Calculated properties

a-InGaZnO (In:Ga:Zn = 1:1:2), Zn atom (bonded to 5 O; 3.98 Å from the defect) at interstitial H (charge -1; as H on metal; nearest metals Zn at 1.7 Å, Ga at 1.7 Å, Zn at 2.9 Å, Zn at 3.0 Å and In at 3.3 Å)
functional: DFT (r2SCAN)
remark: not checked against measurements; a learned potential made the glass; usually not the lowest form at this charge; includes a lasting rearrangement of the glass; without the cell's charged background, about 0.2 eV higher per unit of positive charge; with the core hole its sign may differ
initial-state contribution to the Zn 1s binding energy shift from the average over Zn atoms in the defect-free film: -0.30 eV
initial-state Zn 1s core-level binding energy shift relative to the same atom in the defect-free structure: -0.18 eV

[Ni(C$_{3}$H$_{4}$N$_{2}$)(OH)(H$_{2}$O)$_{4}$]⁺(aq), octahedral, triplet, ligand bound by 1 ring N, protonated at ring N; ligand, in any protonation state: pyrazole
functional: B3LYP-D4/C-PCM with no outer waters
internuclear distance between the most positively charged H and the O bonded to it: 0.971 Å
zero-point energy: 480.8 kJ/mol
Ni coordination number: 6

free-standing h-BN monolayer with one B vacancy and one Ni adatom, at 6% biaxial tensile strain
functional: HSE06+rVV10 on r2SCAN+rVV10 geometries
remark: the same calculation in r2SCAN+rVV10 missed its lab check; the top is a crossing of two electronic states
E$_{TS}$ (through-sheet penetration, free atom = 0): -7.56 eV
transition-state energy of through-layer migration, adatom on the pristine layer as reference: -6.98 eV

aqueous reaction HF + H10N6Si4 (SMILES N1[SiH]2N[SiH]3N[SiH]1N[SiH](N2)N3) → H11FN6Si4 (SMILES N[SiH]1N[SiH]2N[SiH](F)N[SiH](N1)N2), non-ionized species at 1 mol·L⁻¹ in pure water, solvent not modeled explicitly
functional: ωB97M-V/C-PCM//B3LYP-D4
remark: checked against only a few measurements
free energy of reaction ΔG$_{r}$ (T = 25 °C): -137.7 kJ/mol

amorphous SiO2 with 4.1 OH per nm², tricarbonyl(trimethylenemethane)ruthenium adsorbed on a full inhibitor layer of (3-aminopropyl)triethoxysilane (bound by APTES + H* → SiC7H18NO2* + C2H6O; 1.4 per nm²), less one molecule per cell,, 1.45 nm² cell
functional: transition-state theory on optB88-vdW//r2SCAN+rVV10
remark: not checked against measurements; one patch of a glass that a learned potential made; the slab has a lower form; with estimated vibrations
activation energy for molecular desorption from the Arrhenius equation at 250 °C: 0.87 eV
log10 k$_{des}$ (k$_{des}$ in s⁻¹) for desorption of the intact molecule at 150 °C: 7.2
log10 k$_{des}$ (k$_{des}$ in s⁻¹) for desorption of the intact molecule at 250 °C: 9.2
log10 k$_{des}$ (k$_{des}$ in s⁻¹) for desorption of the intact molecule at 350 °C: 10.5

the gas-phase dissociative electron attachment e⁻ + InMe(NMe2) → In(NMe2)⁻ + CH3
functional: CCSD(T)//ωB97X-D3(BJ)
remark: not checked against measurements
reaction threshold energy from thermochemistry at 0 K: 0.61 eV

cubic Laves phase LaNi$_{2}$, at the r2SCAN equilibrium geometry
functional: r2SCAN + Boltzmann transport with a constant mean free path
remark: this method missed its lab check
ordinary low-field Hall coefficient R$_{H}$ at 295 K (negative for electrons): 2.78 ×10⁻¹⁰ m³/C

amorphous SiOₓ with x = 1.5 (modelled as Si44O66), reaction Si-Si + H2O → Si-OH + H-Si of one molecule with one Si-Si bond, at one 2.33 Å bond picked as typical, with the attacked Si bonded to 3 O and 1 Si, and the leaving Si to 1 O and 3 Si at angles of 104°, 108° and 114° to the bond
functional: PBE0-D3(BJ) on r2SCAN+rVV10 geometries
remark: not checked against measurements; the glass is a bond-switching model
reactant complex energy with respect to the isolated molecule and the empty glass: -0.35 eV

polar orthorhombic (Pca21) Hf0.5Zr0.5O2 with La on 6.25% of the cation sites, Y on 6.25% of the cation sites and compensating vacancies on 3.12% of the O sites, stress-free, one quasi-random Hf14Zr14La2Y2O62 cell, uniform polarization reversal with oxygen crossing the cation planes, through Pbcm
functional: HSE06 on r2SCAN+rVV10 geometries
calculated band-gap energy (at the transition state): 4.8 eV

single Ru adatom on Mo(110) with Mn in a quarter of its top layer
functional: DFT (PBEsol)
remark: the same calculation in r2SCAN+rVV10 missed its lab check on metal adatoms; the added element's arrangement is assumed
adatom adsorption energy, E$_{ads}$ = E(slab+atom) − E(slab) − E(atom): -7.199 eV

Ru adatom on Au(100)
functional: r2SCAN+rVV10
remark: this method missed its lab check on metal adatoms; the adatom is metastable, as it's lower once it enters or rearranges the surface
adatom adsorption energy, E$_{ads}$ = E(slab+atom) − E(slab) − E(atom): -4.018 eV

amorphous In-Ga-O with In:Ga = 1:5, Ga atom (neighbours O at 1.90, 1.92, 1.93 and 2.06 Å; nearest metal Ga at 2.79 Å; 1.58 Å from the defect) at an O vacancy (charge +1; the missing O was bonded to 1 In and 2 Ga; nearest metals Ga at 1.6 Å, Ga at 1.7 Å, In at 2.6 Å, Ga at 3.3 Å and In at 3.7 Å)
functional: LAK on r2SCAN geometries
remark: not checked against measurements; a learned potential made the glass; the isotropic part lacks core polarization; this form is never the stable one in HSE06
isotropic ⁶⁹Ga hyperfine interaction A$_{iso}$: 708 MHz
principal value of A(⁶⁹Ga) with the smallest magnitude: 679 MHz
⁶⁹Ga hyperfine tensor eigenvalue of second-largest magnitude: 679 MHz
⁶⁹Ga hyperfine principal value (largest in magnitude): 765 MHz

wz-ZnO with a cation-site Ca concentration of 50%, no applied stress, one quasirandom Zn$_{24}$Ca$_{24}$O$_{48}$ supercell, single-domain homogeneous reversal by way of the h-BN-type structure
functional: r2SCAN+rVV10
remark: this method missed its lab check; real films switch at far lower fields
intrinsic coercive field from the maximum slope of the switching path, forward: 5.3 MV/cm
intrinsic coercive field from the maximum slope of the switching path, backward: 4.4 MV/cm

iron–molybdenum neutral-atom pair in isolation, lowest state found, E$_{int}$/V$_{nn}$, with V$_{nn}$ the nuclear repulsion energy
functional: scalar-relativistic r2SCAN
remark: not checked against measurements
V(r)/[Z₁Z₂e²/(4πε₀r)] at a separation of 0.25 Å: 0.176
V(r)/[Z₁Z₂e²/(4πε₀r)] at a separation of 0.3 Å: 0.137
V(r)/[Z₁Z₂e²/(4πε₀r)] at a separation of 0.35 Å: 0.107
V(r)/[Z₁Z₂e²/(4πε₀r)] at a separation of 0.4 Å: 0.0851
V(r)/[Z₁Z₂e²/(4πε₀r)] at a separation of 0.45 Å: 0.0685
V(r)/[Z₁Z₂e²/(4πε₀r)] at a separation of 0.5 Å: 0.0556

magnesium–palladium neutral-atom pair in isolation, lowest state found, referenced to the free atoms
functional: scalar-relativistic r2SCAN
remark: not checked against measurements
interaction energy ΔE$_{int}$ at 0.2 Å: 10062.1 eV
interaction energy ΔE$_{int}$ at 0.25 Å: 6172.3 eV
interaction energy ΔE$_{int}$ at 0.3 Å: 4045.0 eV
interaction energy ΔE$_{int}$ at 0.35 Å: 2808.0 eV
interaction energy ΔE$_{int}$ at 0.4 Å: 2017.7 eV
interaction energy ΔE$_{int}$ at 0.45 Å: 1455.7 eV

amorphous In-Zn-O with In:Zn = 1:3, O atom (bonded to 2 In and 2 Zn at 1.96 to 2.15 Å), quenched structure 3, no defects
functional: LAK on r2SCAN geometries
remark: such values missed their lab check; a learned potential made the glass
¹⁷O NMR quadrupolar coupling parameter C_Q: 1.96 MHz

gas-phase dissociative electron attachment e⁻ + Cu(NH2)(acac) → Cu(NH2) + acac⁻, acac: acetylacetonato
functional: PBE0-D3(BJ)//ωB97X-D3(BJ)
remark: not checked against measurements; the double hybrid and the other functionals disagree
reaction threshold energy from thermochemistry at 0 K: 0.63 eV

the gas-phase reaction [GaMe2(SH)]2 → 2 GaMe2(SH)
functional: a collision-limit estimate on ωB97M-V//PBE0-D3(BJ)
remark: not checked against measurements
upper limit of log10 k∞ (k∞ in s⁻¹) at 200 °C: 7.4
upper limit of log10 k∞ (k∞ in s⁻¹) at 300 °C: 9.6
upper limit of log10 k∞ (k∞ in s⁻¹) at 400 °C: 11.1

Si3H8 adsorbed on Si-terminated tetragonal MoSi2(112)
functional: detailed balance with unit sticking on r2SCAN+rVV10//rev-vdW-DF2
remark: the same calculation in rev-vdW-DF2 missed its lab check on binding energies
log10 k$_{des}$ (s⁻¹) at 200 °C: 11.4
log10 k$_{des}$ (s⁻¹) at 300 °C: 12.2
log10 k$_{des}$ (s⁻¹) at 400 °C: 12.7

[Ni(C$_{2}$H$_{4}$NO$_{2}$)(H$_{2}$O)$_{4}$]⁺(aq), octahedral, triplet, ligand bound by 1 amine N and 1 carboxyl O; ligand, in any protonation state: glycinate
functional: ωB97M-V/SMD//B3LYP-D4 with no outer waters
Ni–O(carboxyl) Wiberg bond index: 0.20
WBI of the Ni–N bond to the ligand's amino group: 0.23
WBI(Ni–OH₂): 0.15

adsorbate-free W(110) surface, ordered monolayer of the phosphonic acid C18H39O3P (R-PO(OH)2 → RPO3* + H2, R = octadecyl), 1-molecule cell, 3.54 molecules/nm²
functional: BEEF-vdW on rev-vdW-DF2 geometries
remark: not checked against measurements
per-molecule reaction energy ΔE$_{r}$ (from the uncoated surface and gaseous reactant, ΔE$_{r}$ < 0 favorable): -4.15 eV
work function of the bare surface: 5.06 eV

Al(CH3CH(CH2)CH3)(hfac) adsorbed on Al-terminated θ-CuAl2(001), hfac: hexafluoroacetylacetonate
functional: rev-vdW-DF2
remark: this method missed its lab check
E$_{form}$ (ref. Al(s), CH$_{4}$(g), H$_{2}$O(g), HF(g), H$_{2}$(g)): 8.00 eV

wurtzite BeO in P63mc, interstitial H next to interstitial H, in its lowest form at each charge
functional: DD-r2SCAN
remark: the pair may not be bound; not checked against measurements
ε(0/2-) − E$_{v}$: 8.24 eV
pressure coefficient of the energy separation from the VBM up to the (0/-2) level: 21 meV/GPa
pressure dependence of the (0/-2) level depth below E$_{C}$, d(E$_{C}$ − E$_{T}$)/dP: 29 meV/GPa

otherwise uncovered (11-20) surface of GaN, reaction NH3(g) + CH3* → NH2* + CH4(g) (exchange with a surface group; the molecule's H atom bonds to the surface group's C atom, and the rest of the molecule stays on the surface) at a surface Ga atom, co-adsorbed H on an adjacent N, slab supercell with 1.14 nm² surface area per side
functional: r2SCAN+rVV10
remark: the saddle covers only part of the step
q$_{B}$(reacting Ga, TS): 1.65 e
q$_{B}$(reacting C, TS): -0.47 e
q$_{B}$(reacting N, TS): -1.21 e
q$_{B}$(reacting H, TS): 0.35 e

amorphous Al$_{2}$O$_{3}$ surface bearing 7.2 OH groups per nm², reaction O-H* + GaCl3 → O-GaCl2* + HCl at a full inhibitor layer of (dimethylamino)trimethylsilane (bound by SiMe3(NMe2) + H* → SiC3H9* + C2H7N; 2.7 per nm²), cell footprint 1.11 nm², gas pressure set to 10 Pa
functional: transition-state theory on ωB97M-V//r2SCAN+rVV10
remark: not checked against measurements; one patch of a glass that a learned potential made; the slab has a lower form; with estimated vibrations
log10(r$_{net}$ / s⁻¹) per site at 150 °C, competing reactions neglected: -2.3
log10(r$_{net}$ / s⁻¹) per site at 250 °C, competing reactions neglected: 0.5
log10(r$_{net}$ / s⁻¹) per site at 350 °C, competing reactions neglected: 0.7

zinc-blende-type Ga$_{0.75}$Sc$_{0.25}$N alloyed with Al at a cation fraction of 8.33%, zero stress, one Ga$_{32}$Sc$_{12}$Al$_{4}$N$_{48}$ special quasirandom structure (SQS)
functional: r2SCAN+rVV10
unit-cell volume per cation site: 23.90 Å^3

amorphous In-Ga-Zn oxide (In:Ga:Zn = 2:1:1), O atom (bonded to 3 In and 1 Zn; 3.74 Å from the defect) at interstitial H (charge -1; as a hydroxyl; nearest metals Ga at 2.3 Å, Ga at 2.4 Å, Zn at 2.6 Å, Zn at 2.6 Å and Zn at 2.6 Å)
functional: LAK on r2SCAN geometries
remark: such values missed their lab check; a learned potential made the glass; it may ionize in a larger cell; metals trap two of the electrons, and in HSE06 such forms are almost never as stable as charge +1
¹⁷O NMR quadrupolar coupling parameter C_Q: 2.56 MHz

indium-doped HfO$_{2}$ in the polar Pca2_1 phase, In on 6.25% of cation sites with compensating V_O on 1.56% of O sites, (001) growth plane, 0% biaxial strain, disorder represented by a single quasi-random Hf$_{30}$In$_{2}$O$_{63}$ supercell
functional: r2SCAN+rVV10
unit-cell volume per cation site: 33.29 Å^3
mean anion polar displacement (fluorite reference): 0.268 Å
σ$_{∥}$ (mean in-plane stress, tensile positive): 0.0 GPa

N DB with three Ga back bonds near the Al$_{2}$O$_{3}$/(0001) GaN interface, 1.1 Å into the GaN from interface 2, the N face, (000-1), of GaN against Al2O3, total charge +1, reaction: among the atoms of N-H + H on an anion, a step that breaks N-H and O-H and forms N-H, Al-O and O-H
functional: DFT (r2SCAN)
remark: one path at one site in one model; the reactants have a lower arrangement; not checked against measurements
ΔE of the initial state vs. lone neutral DB, free H$_{2}$ and one hole at E$_{VBM}$(GaN): -3.18 eV

Si dangling bond (backed by two Si and one O) with P in place of the Si near the interface of HfO2/SiO2 on Si(001), d = 0.5 Å into Si, interface 4: lower Si(001)/SiO$_{2}$
functional: HISS
remark: one site in one model; shallow levels aren't counted
charge state of lowest formation energy over the whole Si band gap: 0.00 e

Ge (Fd-3m) with Te on 1.85% of the Ge sites (8.1×10²⁰ cm⁻³), periodic array of neutral dopants, at the undoped r2SCAN lattice, no spin-orbit coupling, conduction band edge taken at L
functional: LAK on r2SCAN geometries
remark: not checked against measurements
number of free electrons donated by each dopant atom: 2

Si3Ge (P-4m2) with In on 2.08% of the Si sites (7.5×10²⁰ cm⁻³), ordered alloy, periodic array of neutral dopants, site beside 2 Si and 2 Ge, at the undoped r2SCAN lattice, site symmetry mm2, no spin-orbit coupling
functional: HSE06 on r2SCAN geometries
remark: this method missed its lab check; another form is close in energy, and other methods may prefer it
rigid-band c-axis hole optical mass of the dopant-free host at the same carrier concentration: 0.347 m_0
m$_{opt}$,⊥c of the pristine host under rigid-band hole doping to the same carrier concentration: 0.349 m_0